polar orthorhombic (Pca21) HfO₂ with Si on 3.12% of the cation sites (fully relaxed Hf₃₁SiO₆₄ supercell, one special quasi-random structure) was studied in HSE06 (remark: not checked against measurements), where its lattice constant a equals 5.266 Å, its b-axis lattice parameter equals 5.019 Å and its cell parameter c equals 5.049 Å.

Antimony at the phosphorus position in gallium phosphide (defect charge q = 0, n_def = 1 × 10^20 cm^-3, T = 300 K, RTA solution) was studied in PBEsol (partly with r²SCAN force constants) + T-matrix and Boltzmann transport (remark: the same calculation in r2SCAN missed its lab check), where its frequency below which phonons contribute 50% of κL equals 1.5 THz and its phonon mean-free-path threshold below which 50% of heat conduction occurs equals 390 nm.

Within PBE0-D3(BJ) on r²SCAN+rVV10 geometries, the reaction Si-CH3 + HBr → Si-Br + CH4 of one molecule with one Si-CH3 bond in organosilicate glass (SiCOH) with two methyl groups to three Si (modelled as Si27C18O45H54) (at one 1.83 Å bond picked as typical, with the attacked Si bonded to 3 O and 1 C, and the leaving C to 3 H and 1 Si at angles of 109°, 110° and 113° to the bond) (remark: the same calculation in r2SCAN+rVV10 missed its lab check on reaction energies; the glass is a bond-switching model) is found to have an E(reacted glass) + E(gas-phase by-product) − E(pristine glass) − E(gas-phase reactant) of -0.91 eV.

Within HSE06 on r²SCAN geometries, an O atom (bonded to 4 In; 2.29 Å from the defect) at an O vacancy (charge +2; the missing O was bonded to 4 In; nearest metals In at 1.8 Å, In at 2.2 Å, In at 2.2 Å, In at 2.8 Å and In at 3.6 Å) in amorphous multicomponent oxide with In, Ga and Zn cations in a mole ratio of 5:1:6 (remark: such values missed their lab check; a learned potential made the glass; includes a lasting rearrangement of the glass; the sign means little, as η is near 1) is found to have a ¹⁷O QCC (C_Q) of 1.93 MHz.

A Zn atom (with a share of the trapped electrons; neighbours O at 1.93, 1.94 and 2.03 Å; nearest metal In at 2.64 Å; 1.99 Å from the defect) at an O vacancy holding one H (charge -1; as H on metal; the missing O was bonded to 1 In, 1 Ga and 1 Zn; nearest metals In at 2.0 Å, Zn at 2.0 Å, Ga at 2.0 Å, Ga at 3.0 Å and Zn at 3.7 Å) in InGaZnO₄ in a low-density amorphous state at 4.75 g/cm³ was studied in HSE06 on r²SCAN geometries (remark: such values missed their lab check; a learned potential made the glass; it may ionize in a larger cell; metals trap two of the electrons, and in HSE06 such forms are almost never as stable as charge +1), where its zinc-67 quadrupolar coupling C_Q equals -12.1 MHz and its quadrupole asymmetry parameter η equals 0.10.

A top Si atom (originally bonded to 3 O and 1 F) carrying 1 OiPr (the surface has 1 F fewer) on α-cristobalite SiO₂(101) slab with a surface concentration of 4.9 F atoms per nm² (lateral cell area of 1.63 nm²) was studied in r²SCAN+rVV10, where its Bader charge of the Si atom equals 3.35 e, its total ligand charge from Bader analysis equals -0.80 e, its outward shift of the Si atom equals 0.06 Å, its shortest bond length between the Si atom and the surface equals 1.62 Å and its number of surface bonds retained by the Si atom equals 3.

Within ωB97M-V//r²SCAN+rVV10, the reaction BH2* + H* → BH* + H2(g) (elimination from an adsorbed fragment; the group's H leaves with the other site's H) at the two atoms of one dimer (Si-BH2 and Si-H) on Si(001)-(2×1) with all other surface sites capped by H (2.36 nm² slab cell) (remark: not checked against measurements) is found to have a ΔE_rxn (separated products, best site found) of 1.77 eV.

Within ωB97M-V/C-PCM//B3LYP-D4, the Zr(OH)₃(OHf(OH)₃) → P(O)(OH)₂(OHf(OH)₃) step in water (consuming H₃PO₄ and releasing Zr(OH)₄) (undissociated solutes at 1 mol L⁻¹ in pure water, no explicit solvent molecules) (remark: checked against only a few measurements) is found to have a ΔG at 25 °C of -11.9 kJ mol⁻¹.

Interstitial nickel in gallium nitride (lowest-energy structure taken separately for each charge) was studied in r2SCAN (remark: not checked against measurements), where its donor level (+1/0) above Ev equals 1.47 eV, its pressure coefficient of the energy separation from the VBM up to the (+1/0) level equals 7 meV/GPa and its pressure derivative of the (+1/0) level depth below the conduction-band minimum equals 29 meV/GPa.

Within r2SCAN, an O atom (bonded to 2 In, 1 Ga and 1 Zn at 1.90 to 2.35 Å) in amorphous In-Ga-Zn oxide (In:Ga:Zn = 5:1:3) (defect-free, quenched sample 4) (remark: such values missed their lab check; a learned potential made the glass) is found to have a ¹⁷O QCC (C_Q) of 2.63 MHz and a quadrupole asymmetry parameter η of 0.48.

The reaction O-H* + Hf(OtBu)4 → O-Hf(OtBu)3* + tBuOH (Hf(OtBu)4 = tetrakis(tert-butoxo)hafnium) on amorphous Al₂O₃ surface bearing 7.2 OH groups per nm² (2.22 nm² slab cell, gas phase at 10 Pa) was studied in transition-state theory on optB88-vdW//r²SCAN+rVV10 (remark: r2SCAN+rVV10 missed its lab check on sticking probabilities; an approximate top, which may be no true saddle; includes a surface proton's move; one patch of a glass that a learned potential made; other bonds change too; the slab has a lower form), where its log₁₀ of the net reaction rate per surface site (s⁻¹) at 150 °C, side reactions ignored equals 4.1, its log₁₀ of the net reaction rate per surface site (s⁻¹) at 250 °C, side reactions ignored equals 4.0, its log₁₀ of the net reaction rate per surface site (s⁻¹) at 350 °C, side reactions ignored equals 4.0 and its log₁₀ of the net reaction rate per surface site (s⁻¹) at 450 °C, side reactions ignored equals 3.9.

A surface Ti atom (bonded to 3 O, and to 2 F and Cl of the adsorbate; 1.2 Å above the adsorbate-free surface's top heavy atom) beside reacted ClF3 (split into Cl (on Ti), 2 × F (on Ti) and HF (with H from the slab, with no bond to the surface)) on (111) surface of TiN with a full oxygen overlayer where the next nitrogen layer would lie and hydrogen on every third oxygen atom (adsorbed at an areal density of 1.08/nm²) was studied in PBEsol ΔSCF on r²SCAN+rVV10 geometries (remark: its lab check passed, but had no case like this; an idealized termination; other products may be lower), where its Ti 2p3/2 relative binding energy (substrate line set to zero) equals 1.78 eV.

Within ωB97M-V//ωB97X-D3(BJ), the gas-phase ion-pair formation e⁻ + CH2=NH → H2CN⁺ (rearranged) + H⁻ + e⁻ (parent molecule: methanimine) (remark: not checked against measurements) is found to have a thermochemical threshold at 0 K of 10.32 eV.

Within a collision-limit estimate on ωB97M(2)//PBE0-D3(BJ), the gas-phase reaction InH2(SiMe3) → InH2 + SiMe3 (remark: not checked against measurements) is found to have an upper bound on log10(k∞/s⁻¹) at 200 °C of -11.9, an upper bound on log10(k∞/s⁻¹) at 300 °C of -6.8 and an upper bound on log10(k∞/s⁻¹) at 400 °C of -3.3.

Within PW6B95-D3(BJ)//ωB97X-D3(BJ), the protonolysis reaction WF₆ + (CH₃)₃CNH₂ → W((CH₃)₃CNH)F₅ + HF in the gas phase (remark: the same calculation in ωB97M-V missed its lab check on transition metals' reaction enthalpies) is found to have an enthalpy of reaction at 298 K of 25.1 kJ mol⁻¹.

Within CCSD(T)//ωB97X-D3(BJ), the gas-phase dissociative ionization e⁻ + PH2(iPr) → PH2 + iPr⁺ + 2 e⁻ (remark: not checked against measurements) is found to have a thermochemical threshold at 0 K of 10.25 eV.

Al(SiH₃)Cl → AlCl + SiH₃ (gas phase) was studied in r²SCAN-D4//ωB97X-D3(BJ) (remark: not checked against measurements), where its BDE at 0 K equals 1.20 eV.

Within B2GP-PLYP-D3(BJ)//ωB97X-D3(BJ), the gas-phase dissociative electron attachment e⁻ + GeCl3(OtBu) → GeCl2(OtBu)⁻ + Cl (remark: not checked against measurements) is found to have a thermochemical threshold at 0 K of 0.47 eV.

Within transition-state theory on HSE06-D3(BJ)//r²SCAN+rVV10, the reaction RuCpEt(CO)2 → RuC9H10O2* (in which the surface's Si-N bond parts; RuCpEt(CO)2 = dicarbonyl(cyclopentadienyl)(ethyl)ruthenium) at a full inhibitor layer of acetic acid (bound by AcOH + NH2* → C2H3O2* + NH3; 4.3 per nm²), less one molecule per cell, on NH₂/NH-terminated amorphous Si₃N₄ (4.3 NH₂/nm², 4.3 NH/nm²) (1.16 nm² slab cell, gas phase at 10 Pa) (remark: not checked against measurements; its edge-sharing tetrahedra may be unusually reactive; one patch of a glass that a learned potential made; the slab has a lower form; with estimated vibrations) is found to have an Arrhenius activation energy at 250 °C, relative to the adsorbed state of 1.38 eV, a log10 of the first-order rate constant for reaction of the adsorbed species, in s⁻¹, at 250 °C of -2.2, a log10 of the reverse rate constant in s⁻¹ at 250 °C of -0.7 and a lg(rf / s⁻¹) per site, reverse reaction excluded, T = 250 °C of -8.8.

Within PBEsol ΔSCF on HSE06 geometries, an O atom (bonded to 3 Si at 1.75 to 1.83 Å; 4.5 Å from the defect's centre; 3.3 Å into the amorphous SiO2 from the interface at the Si face (0001) of 4H-SiC) at an O vacancy (charge +2; 5.4 Å into the amorphous SiO2 from the interface at the Si face (0001) of 4H-SiC) in a stack of nitrided SiO2 on the polar faces of 4H-SiC (remark: atoms' shifts narrowly missed their lab check; one small model of the interface; atoms move off their sites) is found to have an O 1s binding energy shift relative to the average inside the defect-free amorphous SiO₂ of 2.56 eV, an initial-state O 1s CLS vs. the mean line of the defect-free a-SiO₂ interior of 3.28 eV and a core-hole relaxation contribution to the O 1s chemical shift vs. the defect-free a-SiO₂ interior average of -0.72 eV.

the aqueous reaction HCl + GeF(OH)3 → HF + GeCl(OH)3 (undissociated molecules at 1 mol/L in pure water, no explicit solvent) was studied in LC-ωPBE-D3(BJ)/SMD//B3LYP-D4 (remark: checked against only a few measurements; the continuum hydrates HF too weakly), where its ΔG at 25 °C equals -3.2 kJ mol⁻¹.

Within r²SCAN+rVV10//rev-vdW-DF2, HCHO adsorbed on Ru(0001) (remark: the same calculation in rev-vdW-DF2 missed its lab check) is found to have an energy of adsorption (negative = exothermic) of -1.61 eV and a reaction energy to form it from the gases CH₄, H₂O and H₂ of 1.00 eV.

An O atom (bonded to 2 In and 2 Ga at 1.99 to 2.31 Å) in amorphous In-Ga-Zn oxide (In:Ga:Zn = 2:2:1) (defect-free, quenched sample 5) was studied in LAK on r²SCAN geometries (remark: such values missed their lab check; a learned potential made the glass), where its ¹⁷O QCC (C_Q) equals 1.79 MHz.

An H atom (of a hydroxyl; nearest O at 1.004 and 1.61 Å; its O has In at 2.27 Å (which has 6 O), In at 2.32 Å (6 O), In at 2.44 Å (5 O)) at interstitial H (charge -1; as a hydroxyl; nearest metals Ga at 2.5 Å, In at 2.5 Å, In at 2.6 Å, In at 2.7 Å and Zn at 2.8 Å) in amorphous In-Ga-Zn oxide (In:Ga:Zn = 1:1:4) was studied in LAK on r²SCAN geometries (remark: such values missed their lab check, which had only other elements; a learned potential made the glass; it may ionize in a larger cell; metals trap two of the electrons, and in HSE06 such forms are almost never as stable as charge +1; includes a lasting rearrangement of the glass), where its nuclear quadrupole coupling constant C_Q of ²H equals 0.176 MHz and its quadrupole asymmetry parameter η equals 0.10.